Simulation summary

Formula & System & Theory & Remark & Result \\
\hline
OH-terminated α-cristobalite SiO$_2$(101) with 4.9 single Si-OH groups per nm² & band of the O-H stretch of OH bonded to Si (2 modes per cell) at the reacting site before the step O-H* + SiH3(NiPr2) → O-SiH3* + HNiPr2, cell area 1.6 nm² & DFT-PBEsol & such values missed their lab check in r2SCAN+rVV10 & intensity-weighted mean harmonic frequency 3588 cm^-1 \\
H-terminated Si(100)-(2×1) (one H per dimer atom) & gain peak (mostly the wag of CH2 bonded to C and Si) in the infrared difference spectrum (after less before, reacting groups only, field normal to the surface, 20 cm-1 line width) of the step Si-H* + Si(nPr)Cl3 → Si-Si(nPr)Cl2* + HCl, cell area 1.2 nm² & r2SCAN+rVV10 & the product may have lower forms & harmonic frequency 1207 cm^-1 \\